Calculated properties

compound; case; theory; remark; result
bare (0001)-oriented cobalt surface; "surface Co atom (bonded to H and 9 Co; level with the adsorbate-free surface's top heavy atom; one of 4 alike) beside reacted SiH2Cl2 (split into Cl2Si (on Co) and 2 × H (on Co)), areal coverage of 1.19 per square nanometer"; RPBE ΔSCF on r2SCAN+rVV10 geometries; "its lab check passed, but had no case like this; other products may be lower; about the mean of a spin-split line"; Co 2p3/2 binding energy shift relative to the substrate peak -0.13 eV
uncovered (111) face of CoSi2 with a terminal silicon–cobalt–silicon trilayer; "surface Co atom (bonded to 7 Si, and to Si of the adsorbate; 0.4 Å below the adsorbate-free surface's top heavy atom) beside reacted SiCl4 (split into Cl2Si (on Co) and 2 × Cl (on Co and Si)), areal coverage of 0.91 per square nanometer"; r2SCAN ΔSCF on r2SCAN+rVV10 geometries; "its lab check passed, but had no case like this; other products may be lower"; "Co 2p3/2 binding energy shift relative to the substrate peak 0.44 eV; initial-state Co 2p3/2 chemical shift referenced to the substrate signal 0.53 eV; final-state component of the Co 2p3/2 CLS (referenced to the substrate line) -0.09 eV"